r2SCAN+D3(BJ) gives a 2D slab of ordered WS₁.₅Te₀.₅ in #26 (number of layers: 1) (remark: doubtful) an IP of 5.00 eV.

HSE06@PBE predicts that a 2D slab of B₂CSe in #160 (2-layer stack) (remark: doubtful) has an IP of 4.50 eV.

GGA-PBEsol predicts that NaLiTa2O6 in R3 has an electron effective mass m* of 2.39 m_e.

GGA-PBE gives the (001) tetragonal LaNbO₄ surface (d_slab = 8.8 Å) an IP of 6.90 eV.

GGA-PBEsol predicts that the (101̄0) CrFeSb₂ surface in #164 (d_slab = 3.4 Å) has an E_vac − EF of 4.76 eV.

GLLB-SC predicts that the (110) cubic AlSb surface (d_slab = 6.6 Å) has a calculated E_gap of 0.53 eV. Experimentally, bulk AlSb (F-43m) has a band gap of 1.65 eV (indirect).

r2SCAN meta-GGA predicts that a neutral H interstitial in wolframite InTaO4 in P2/c (24-atom cell) has a maximum host-atom displacement Δr_max of 0.247 Å.

r2SCAN meta-GGA gives O substituting for N (site 4 of 4) in Sc5Al2N7 in R-3m (14.3% O) a calculated widest DOS gap near the Fermi level EF of 0.762 eV and a calculated energy gap between occupied and unoccupied states of 0.000 eV.

GGA-PBE gives a sheet of SnBiSbTe4 in R3m (1 layer) (remark: doubtful) an IP of 4.99 eV.

GGA-PBE gives substitutional Cl on the O site (next to 1 Hf and 1 Ti) in Pb₂HfTiO₆ in #25 (8.33% Cl doping) (remark: doubtful: the moment doesn't fit the electron count, so bands are partly filled on this k-mesh) a M_tot per cell of 0.863 μB and a highest spin magnetic moment among all atomic sites of 0.600 μB.

PET-OMat-S (machine-learned potential) gives a neutral Al vacancy in ScAlSb₂ in #160 (28-atom supercell, referenced to the pure elements) a formation enthalpy of 2.65 eV.

GGA-PBEsol predicts that Fe₂CoNi₂ in #139 has a ΔEf of 0.00 eV per atom.

GGA-PBEsol gives substitutional Ag on the Hg site in Cs₂HgS₂ in #14 (1 out of 6) a ΔE_sub of 1.32 eV.

GGA-PBEsol predicts that a neutral C vacancy (site 1 of 4) in Sn₃Si₅C₄Ge₄ in #156 (48-atom supercell, referenced to the pure elements) has a formation enthalpy of -0.02 eV.

GGA-PBEsol predicts that the (112̄0) PdTeSe surface in #156 (d_slab = 7.8 Å) has a density of states within about 0.2 eV of the Fermi energy of 0.553 states/eV per atom.

GGA-PBE gives PtNi₄ in #12 a unit-cell parameter a of 4.524 Å, a b lattice parameter of 2.613 Å, a cell parameter along the c axis of 10.40 Å, a ρ of 11.73 g/cm³, a mean nearest-neighbour distance of 2.499 Å and an average bond length from Pt to its 12 closest atoms of 2.642 Å.